Computed values

HfSnS4 in Imma, No. 74, neutral Hf_Sn center, 24-atom simulation cell, with respect to the elemental phases; RPBE (remark: doubtful: it includes the strain energy of another functional's geometry); E_f -3.81 eV
SnSi3C2Ge2 in P3m1, No. 156, neutral Ge_Sn center, 32-atom simulation cell, with respect to the elemental phases; PW91 (remark: doubtful: it includes the strain energy of another functional's geometry); E_f -0.42 eV
TiWAl6 in Cmmm, No. 65, neutral Va_Ti center, 32-atom simulation cell, with respect to the elemental phases; optB88-vdW (remark: doubtful: it includes the strain energy of another functional's geometry); E_f 1.96 eV
TiSnSe4 in P-3m1, neutral Sn-on-Ti antisite, 24-atom cell, from the pure elements; revTPSS (remark: doubtful: it includes the strain energy of another functional's geometry); E_f 2.50 eV
La3YO6 in Cm, No. 8, neutral Y_La center (site 2 of 3), 30-atom simulation cell, with respect to the elemental phases; DFT (PBE) (remark: doubtful: it includes the strain energy of another functional's geometry); E_f -0.53 eV
Al4N3P in P3m1, No. 156, neutral Va_Al center (site 4 of 4), 32-atom simulation cell, with respect to the elemental phases; MACE-MPA-0 (machine-learned potential); E_f 3.73 eV
Cs4PBr in R-3m, neutral P vacancy, 24-atom cell, from the pure elements; DFT (PBE); E_f 1.45 eV
NaInO2 in R-3m, No. 166, neutral Va_Na center, 28-atom simulation cell, with respect to the elemental phases; MACE-MPA-0 (machine-learned potential); E_f 3.09 eV